DFT results

According to DFT (r2SCAN), gallium oxide (Ga2O3) [Ia-3, cubic] has a mean Bader basin volume (Ga) of 7.3 Å³ and a mean Bader basin volume (O) of 11.7 Å³.

According to DFT (r2SCAN), Ba2Ir2GaSn3 [Cm, monoclinic] has a mean Bader basin volume (Ba) of 27.8 Å³, a mean Bader basin volume (Ir) of 26.6 Å³, a mean Bader basin volume (Ga) of 19.5 Å³ and a mean Bader basin volume (Sn) of 26.6 Å³.

At the DFT (r2SCAN) level, La6AuIn3 [Pnnm] shows a mean Bader basin volume (La) of 27.6 Å³, a mean Bader basin volume (Au) of 34.0 Å³ and a mean Bader basin volume (In) of 42.0 Å³.

At the DFT (r2SCAN) level, V2Au3 [P4/nmm, tetragonal] shows a mean Bader basin volume (V) of 11.2 Å³ and a mean Bader basin volume (Au) of 19.9 Å³.

According to r²SCAN+rVV10, K2NpSbSe4 [P2/m] has a mean Bader basin volume (K) of 21.5 Å³, a mean Bader basin volume (Np) of 22.4 Å³, a mean Bader basin volume (Sb) of 22.8 Å³ and a mean Bader basin volume (Se) of 37.2 Å³.

According to DFT (r2SCAN), La3Ni8Zn3 [Immm] has a mean Bader basin volume (La) of 22.0 Å³, a mean Bader basin volume (Ni) of 15.1 Å³ and a mean Bader basin volume (Zn) of 15.2 Å³.

At the DFT (r2SCAN) level, Sc6TeSe5 [C2/m, monoclinic] shows a mean Bader basin volume (Sc) of 11.8 Å³, a mean Bader basin volume (Te) of 35.9 Å³ and a mean Bader basin volume (Se) of 29.6 Å³.

At the DFT (r2SCAN) level, Pd4Pt2Sn [C2/m, monoclinic] shows a mean Bader basin volume (Pd) of 15.1 Å³, a mean Bader basin volume (Pt) of 17.0 Å³ and a mean Bader basin volume (Sn) of 14.7 Å³.

At the DFT (r2SCAN) level, Sc3Fe8Al [R3m] shows a mean Bader basin volume (Sc) of 10.9 Å³, a mean Bader basin volume (Fe) of 15.5 Å³ and a mean Bader basin volume (Al) of 13.9 Å³.

At the DFT (r2SCAN) level, Nb5GaSi2 [I4/mcm] shows a mean Bader basin volume (Nb) of 15.4 Å³, a mean Bader basin volume (Ga) of 16.0 Å³ and a mean Bader basin volume (Si) of 18.7 Å³.

At the DFT (r2SCAN) level, Sr2Pd2In [Immm, orthorhombic] shows a mean Bader basin volume (Sr) of 20.6 Å³, a mean Bader basin volume (Pd) of 28.9 Å³ and a mean Bader basin volume (In) of 30.2 Å³.

At the DFT (r2SCAN) level, CuNb13O33 [C2/m, monoclinic] shows a mean Bader basin volume (Cu) of 21.7 Å³, a mean Bader basin volume (Nb) of 9.4 Å³ and a mean Bader basin volume (O) of 15.3 Å³.

At the DFT (r2SCAN) level, Sc4NiC2Bi [P-6m2] shows a mean Bader basin volume (Sc) of 10.7 Å³, a mean Bader basin volume (Ni) of 22.8 Å³, a mean Bader basin volume (C) of 18.3 Å³ and a mean Bader basin volume (Bi) of 33.6 Å³.

At the DFT (r2SCAN) level, Ca2GaRhO5 [Cmc2_1, orthorhombic] shows a mean Bader basin volume (Ca) of 11.4 Å³, a mean Bader basin volume (Ga) of 7.9 Å³, a mean Bader basin volume (Rh) of 12.4 Å³ and a mean Bader basin volume (O) of 12.5 Å³.

According to DFT (r2SCAN), Sr2ZnUS5 [Cmc2_1, orthorhombic] has a mean Bader basin volume (Sr) of 19.0 Å³, a mean Bader basin volume (Zn) of 13.0 Å³, a mean Bader basin volume (U) of 19.3 Å³ and a mean Bader basin volume (S) of 29.5 Å³.

According to r²SCAN+rVV10, CaSb2O4 [C2/m, monoclinic] has a mean Bader basin volume (Ca) of 12.1 Å³, a mean Bader basin volume (Sb) of 21.6 Å³ and a mean Bader basin volume (O) of 14.8 Å³.